We ran PBEsol on HSE06 geometries on interstitial H (charge +1; 3.9 Å into the orthorhombic Hf0.5Zr0.5O2 from the interface; nearest its centre are H at 0.0 Å, O at 1.0 Å and O at 2.1 Å) in a stack of orthorhombic Hf0.5Zr0.5O2(100) on amorphous SiO2 (remark: atoms' shifts narrowly missed their lab check; one small model of the interface; the alloy is an ordered stand-in) and found that its initial-state Hf 4f binding energy shift due to the defect, for a single atom 2.5 Å from the defect centre is 0.20 eV, its defect-induced ΔE_B(O 1s) (initial state, averaged over 2 atoms 2.6 Å from the defect center) is 0.18 eV, its defect-induced ΔE_B(Hf 4f) (initial state, averaged over 2 atoms 2.7 Å from the defect center) is 0.17 eV, its initial-state Zr 3d binding energy shift due to the defect, for a single atom 2.8 Å from the defect centre is 0.19 eV, its initial-state Hf 4f binding energy shift due to the defect, for a single atom 2.8 Å from the defect centre is 0.19 eV and its initial-state O 1s binding energy shift due to the defect, for a single atom 2.9 Å from the defect centre is 0.11 eV. We ran PBEsol on r²SCAN geometries on Al on Hf's site (3.3 Å into the monoclinic HfO2(010) from the electrode's outer plane; nearest its centre are Al at 0.0 Å, O at 1.8 Å and O at 1.8 Å) in a stack of monoclinic HfO2(010) between TiN(001) electrodes (remark: atoms' shifts narrowly missed their lab check; one small model of the interface; the stack has a lower, rebuilt form) and found that its initial-state Hf 4f binding energy shift due to the defect, for a single atom 3.0 Å from the defect centre is -0.02 eV, its initial-state Hf 4f binding energy shift due to the defect, for a single atom 3.3 Å from the defect centre is -0.06 eV, its initial-state Hf 4f binding energy shift due to the defect, for a single atom 3.4 Å from the defect centre is -0.12 eV, its initial-state O 1s binding energy shift due to the defect, for a single atom 3.4 Å from the defect centre is -0.31 eV, its initial-state N 1s binding energy shift due to the defect, for a single atom 3.5 Å from the defect centre is -0.20 eV and its initial-state Ti 2p binding energy shift due to the defect, for a single atom 3.5 Å from the defect centre is 0.09 eV. When N on O's site with added H (charge +5; spin moment 1 μB; 1.8 Å into the amorphous In3GaZn2O8 from the interface; nearest its centre are O at 1.7 Å, H at 1.8 Å and N at 1.8 Å) in a stack of a-HfO2/a-In3GaZn2O8 stack is calculated with PBEsol on HSE06 geometries (remark: atoms' shifts narrowly missed their lab check; one small model of the interface; includes a wider rearrangement of the stack; atoms move off their sites), the initial-state Hf 4f binding energy shift due to the defect, for a single atom 2.6 Å from the defect centre is 0.67 eV, the initial-state O 1s binding energy shift due to the defect, for a single atom 3.1 Å from the defect centre is 2.57 eV, the initial-state ΔBE(O 1s) due to the defect (single atom, lower ΔBE of 2 site types 3.2 Å from defect center) is 0.99 eV, the defect-induced O 1s XPS binding energy shift in the initial-state approximation for the one atom of the higher-valued of 2 types located 3.2 Å from the center of the defect is 1.11 eV, the initial-state Ga 2p binding energy shift due to the defect, for a single atom 3.5 Å from the defect centre is 0.96 eV and the initial-state In 3d binding energy shift due to the defect, for a single atom 3.6 Å from the defect centre is 0.98 eV. When interstitial H (charge +1; 3.3 Å into the amorphous HfO2 from the interface; nearest its centre are H at 0.0 Å, O at 1.0 Å and O at 2.2 Å) in a stack of a-HfO2/a-InGaZnO4 stack is calculated with PBEsol on HSE06 geometries (remark: atoms' shifts narrowly missed their lab check; one small model of the interface), the defect-induced ΔE_B(Hf 4f) (initial state, averaged over 2 atoms 3.3 Å from the defect center) is 0.12 eV.